At the r2SCAN ΔSCF on r2SCAN+rVV10 geometries level, a surface Ru atom (bonded to 6 Al and 4 Ru, and to 2 C of the adsorbate; 0.2 Å above the adsorbate-free surface's top heavy atom) beside reacted tricarbonyl(2,3-dimethylbutadiene)ruthenium (split into C8H10O2Ru (on Al and Ru) and CO (on Ru)) on clean RuAl(110) slab (adsorption density 1.00 nm⁻²) (remark: its lab check passed, but had no case like this; other products may be lower) shows an EB(Ru 3d5/2) − EB(substrate Ru 3d5/2) of 0.72 eV, a Ru 3d5/2 CLS in the initial-state approximation, relative to the substrate peak of 0.63 eV and a core-hole screening contribution to the Ru 3d5/2 BE shift relative to the substrate signal of 0.09 eV.
At the r2SCAN ΔSCF on r2SCAN+rVV10 geometries level, a Ru atom (bonded to 7 C, and to 3 Ru of the surface) of intact adsorbed tricarbonyl(2,3-dimethylbutadiene)ruthenium on clean Ru(0001) (adsorption density 0.99 nm⁻²) (remark: not checked against measurements; at best metastable, as a reacted form is lower; less sure for a transition metal in a compound) shows a core-level Ru 3d5/2 binding-energy shift (relative to Ru bonded to 7 C in gaseous Ru(dmbd)(CO)3, after adding the adsorbate-free surface's work function) of -1.75 eV, an initial-state part of the Ru 3d5/2 shift (relative to Ru bonded to 7 C in gaseous Ru(dmbd)(CO)3, after adding the adsorbate-free surface's work function) of 0.65 eV and a final-state (screening) part of the Ru 3d5/2 shift (relative to Ru bonded to 7 C in gaseous Ru(dmbd)(CO)3, after adding the adsorbate-free surface's work function) of -2.40 eV.